First-principles data

rVV10 gives As2S2Se [R-3m] an electron band mass of 0.15 m0.

HSE06 predicts that SrAgSi [P63/mmc] has a calculated Eg of 0.00 eV.

PBEsol gives chalcopyrite silver indium selenide [I-42d] (biaxially strained by +1.5% in the (110) plane, cell otherwise fixed) an energy difference ΔE with respect to the unstrained lattice of 4.446 meV per atom and a mean in-plane stress (negative in compression) of 1.685 GPa.

HSE06+D3(BJ) predicts that ordered ZrBr2.5Cl0.5 [Amm2] has an average volume per atom of 28.9 A^3/atom.

PET-OMat-S (machine-learned potential) gives HgIn2LaSi [I4mm] (remark: without LO-TO splitting) a highest Γ-point phonon frequency of 260 1/cm.

PBEsol predicts that NiPtRu2 [Cmmm] (remark: without LO-TO splitting) has a highest Γ-point phonon frequency of 255 1/cm.

PBEsol gives Al2CoPt [Pmc2_1] (at the lattice parameters of CoCuAl2) a total magnetic moment per atom of 0.04 μB per atom.

OFR2 predicts that CoSi3Ta8 [P422] has a ΔEf of -0.50 eV per atom.